DFT results

PBEsol gives a (010)-oriented surface of Sn$_2$GeSi [Pm] (slab thickness 6.4 Å, H-passivated) an ionization energy of 4.98 eV.
HSE12s gives a (110)-oriented surface of Sc$_2$RuCo [Fm-3m] (film thickness 11.0 Å) (remark: doubtful: it includes the strain energy of another functional's geometry) a surface energy of 2.19 J/m².
r2SCAN+SOC predicts that Y$_3$CuSiS$_7$ [P6$_3$] has a theoretical widest gap near the Fermi level of 2.045 eV and a theoretical gap between filled and empty levels of 2.045 eV.
HSE06+D3(BJ) predicts that VSnS$_4$ [P2/c] has a magnetic moment of 0.17 μB per atom.
HSE06 gives a Mn atom occupying a Cu lattice site in stannite-type CZTS (substituted fraction x = 1/8) (remark: doubtful: it includes the strain energy of another functional's geometry) a substitution energy of -0.07 eV.
r2SCAN predicts that a neutral Sr-on-La antisite in Sr2La4Sn3O2 [I4/mmm] (33-atom cell) has a mean outward shift of the defect site's first shell of neighbours of 0.095 Å and a largest shift of a host atom of 0.096 Å.
r2SCAN+D4 gives neutral Sr on the La site (site 2 of 4) in Sr$_3$La$_4$O$_9$ [R3] (supercell size: 32 atoms) a net spin moment of the cell of 1 μB and a largest spin moment on one atom of 0.142 μB.
HSE06 predicts that Sc2Pt9Zn [P4/mmm] has a density of states within about 0.4 eV of the Fermi level of 0.547 states/eV per atom.
SCAN gives As substituting for S in KHS [Cmcm] (1 in 8) a net spin moment of the cell of 1 μB and a largest spin moment on one atom of 0.369 μB.
rSCAN predicts that a Se atom occupying a P lattice site (site 1 of 2) in La$_5$P$_4$S [C2/m] (substituted fraction x = 1/12) (remark: doubtful: it includes the strain energy of another functional's geometry) has a substitution energy of -1.10 eV.
BLYP predicts that a (110)-oriented surface of Au$_5$Ag$_2$ [C2/c] (film thickness 9.3 Å) has a work function of 4.51 eV.
LDA gives Rh substituting for Si (6-fold site) in Pt2Si3 [P63/mmc] (16.7% Rh) a density of states within about 0.4 eV of the Fermi level of 0.406 states/eV per atom.